Calculated properties

compound, space group, case, functional, remark, result
ScPb2BiO6, P21/c, -, r2SCAN meta-GGA, -, theoretical direct band gap 1.725 eV
La-Pt-Sn compound La5Pt2Sn, Fmmm, -, mBEEF, -, electronic DOS in a window of about ±0.4 eV centered on the Fermi energy 0.944 states/eV per atom
zirconium niobium nitride Zr3Nb4N7, Cm, "neutral missing Zr atom (site 3 of 3), relative to the pure elements, supercell of 42 atoms", r2SCAN meta-GGA, -, defect formation enthalpy ΔHf 1.8 eV
Ti-Co-Ni-Al compound Ti2Co3Ni4Al5, P4mm, "Ir on the Co site (site 2 of 3), x_Ir = 16.7%", r2SCAN+SOC, -, electronic DOS in a window of about ±0.4 eV centered on the Fermi energy 0.644 states/eV per atom
uranium vanadium oxide UV2O6, P-31m, "neutral missing O atom, relative to the pure elements, supercell of 27 atoms", r2SCAN meta-GGA, doubtful: it includes the strain energy of another functional's geometry, defect formation enthalpy ΔHf 4.1 eV
tantalum tungsten rhenium sulfide TaWReS6, Cm, "2D sheet, 2 layers thick", r2SCAN meta-GGA, doubtful, VBM depth below vacuum 5.5 eV
CsRbH2, P4/mmm, "neutral Cs interstitial, 32-atom cell, from the pure elements", GGA-PBEsol, -, defect formation enthalpy ΔHf 4.5 eV
Zr6N5, C2/m, -, vdW-DF-C09, -, electronic DOS in a window of about ±0.4 eV centered on the Fermi energy 0.365 states/eV per atom
B6C, R-3m, "Ge on the C site, 1 out of 8", r2SCAN meta-GGA, -, substitutional energy 1.4 eV
ScOsGe, P-62m, -, r2SCAN meta-GGA, -, electronic DOS in a window of about ±0.2 eV centered on the Fermi energy 0.242 states/eV per atom
ordered Hf0.2Zr0.8Se2, C2/m, -, HSE06+D3, -, mean atomic volume 26 Å^3/atom
TaMoS2Te2, Pm, -, r2SCAN+rVV10, -, electronic DOS in a window of about ±0.4 eV centered on the Fermi energy 0.539 states/eV per atom
Ni-Cu-Al compound NiCu2Al, I4/mmm, "Ge on the Al site, x_Ge = 20%", rev-vdW-DF2, -, electronic DOS in a window of about ±0.4 eV centered on the Fermi energy 0.415 states/eV per atom
Ca-Pt-Zn compound Ca3PtZn8, R-3m, "neutral missing Ca atom (16-fold site), relative to the pure elements, supercell of 48 atoms", MS-B86bl, doubtful: it includes the strain energy of another functional's geometry, defect formation enthalpy ΔHf 1.7 eV
ordered Sr1.5Ca1.5Ga2P4, C2, -, GGA-PBEsol, -, mean atomic volume 23 Å^3/atom
Mo-Fe compound MoFe4, I4/mmm, "(101) facet, 8.4 Å thick", WC, doubtful: it includes the strain energy of another functional's geometry, specific surface energy 3.2 J m⁻²
Ir-Rh-Co compound IrRh2Co4, C2/m, "(100) facet, 12.7 Å thick", HSE12s, -, electronic DOS in a window of about ±0.2 eV centered on the Fermi energy 0.293 states/eV per atom; degree of spin polarisation around EF -16.06 %; maximum local spin moment 2.546 μ_B
ordered W0.5Mo0.5C (100), Imm2, 7.2 Å thick, HSE06 hybrid DFT, doubtful, electronic DOS in a window of about ±0.2 eV centered on the Fermi energy 0.266 states/eV per atom
calcium titanium oxide CaTi2O4, Cmcm, "Sn on the Ti site, 1 out of 12", r2SCAN meta-GGA, -, electronic DOS in a window of about ±0.4 eV centered on the Fermi energy 0.392 states/eV per atom
ordered Na0.75Li0.25AuBr2, R-3m, -, HSE06 hybrid DFT, doubtful: it includes the strain energy of another functional's geometry, formation energy per atom -1.0 eV atom⁻¹
ordered ScTiCu4In1.5Ga0.5, I4/mmm, -, GGA-PBEsol, -, mean atomic volume 15 Å^3/atom
Pd-In compound Pd7In, Fm-3m, "Ga on the In site, 1 out of 4", GGA-PBEsol, -, electronic DOS in a window of about ±0.4 eV centered on the Fermi energy 1.175 states/eV per atom
praseodymium thallium molybdenum oxide PrTlMo2O8, P4/nnc, -, LDA+U+SOC, "doubtful: the cells may be in different spin or electronic states, so their differences needn't come from the stated change", maximum absolute local orbital moment 1.340 μ_B
Ta-Cr compound Ta2Cr, I4/mmm, "(001) facet, 19.3 Å thick", HSE06 hybrid DFT, -, workfunction 4.2 eV
B2 PdCu, -, "Lu on the Pd site, 1 out of 16", r2SCAN meta-GGA, -, lattice parameter a 2.998 Å; average distance from the impurity site to the 8 nearest atoms 2.699 Å; relative variation of the volume per atom 1.893 %
dysprosium yttrium nickel germanide DyY3Ni2Ge6, P6/mmm, -, GGA-PBEsol, -, crystal density 7.110 g cm⁻³; average nearest-neighbour interatomic distance 2.532 Å; lattice parameter a 8.136 Å; cell length c 4.002 Å; average distance between Y and its 12 nearest neighbours 3.063 Å; average distance between Dy and its 12 nearest neighbours 3.155 Å
LiO (dilithium peroxide), P-6m2, "(11-20) facet, 6.2 Å thick", r2SCAN meta-GGA, -, VBM depth below vacuum 4.0 eV
yttrium bismuth oxide YBiO3, R-3, -, MS1, -, formation energy per atom -2.4 eV atom⁻¹
palmierite-type barium orthovanadate, -, -, WC, doubtful: it includes the strain energy of another functional's geometry, formation energy per atom -3.2 eV atom⁻¹
strontium lanthanum hafnium oxide SrLa2HfO6, R3, "neutral missing La atom (site 1 of 2), 40 atoms/cell", AM05, -, total magnetization of the cell 3 μ_B; maximum local spin moment 0.434 μ_B
ordered In0.2Ga0.8P0.8As0.2, R3m, -, HSE06 hybrid DFT, -, lattice parameter a 3.955 Å; cell length c 48.58 Å
Tl3AlGa2Se4Te2, Cm, -, rVV10, doubtful: the gap is so narrow that the bands may be crossed or inverted, theoretical VBM–CBM gap 0.1 eV